Simulation summary

With r2SCAN+rVV10//rev-vdW-DF2, we obtain for HCO(a) → CO(a) + H(a) on the Ru(10-11) facet (remark: the same calculation in rev-vdW-DF2 missed its lab check) an activation barrier relative to the adsorbed reactant of 0.48 eV.
Calculations on the loss of one O atom from adsorbed MoO2Cl2 to the Mo(110) surface, leaving MoOCl2* and O*, at a chlorine precoverage of 5.3 atoms per nm² (simulation cell of 1.12 nm² in the surface plane) with optB88-vdW//rev-vdW-DF2 (remark: the same calculation in rev-vdW-DF2 missed its lab check on clean surfaces' barriers; the layer rearranges into a higher form than its reference, and a lower one may exist; an adsorbed state may be short-lived; it may split as it lands) yield an activation barrier relative to the adsorbed reactant of 0.25 eV.